Fd-3m YRh2(110) on Im-3m Li(110) | r2SCAN+rVV10 | work per unit area to separate the interface into two free surfaces: 2.31 J m⁻² | shortest film–substrate distance: 2.35 Å | contact potential Vc: 0.938 eV
Cu2CdGeSe4(103)/Rb2Te(111), lattice match 2 | r2SCAN+rVV10 | work per unit area to separate the interface into two free surfaces: 0.460 J m⁻² | shortest film–substrate distance: 2.49 Å | interfacial dipole shift: 2.11 eV
tetragonal PbTiO3(100)/AlInAs2(112) [zincblende (110)], lattice match 2 | r2SCAN+rVV10 | work per unit area to separate the interface into two free surfaces: 0.938 J m⁻² | shortest film–substrate distance: 1.81 Å | interfacial dipole shift: -1.05 eV
Pnma SrZnO2(001) on I-42d CuInSe2(101) | r2SCAN+rVV10 with HSE06 band edges | valence band offset of the film with respect to the substrate: -1.75 eV | conduction band offset of the film with respect to the substrate: 1.36 eV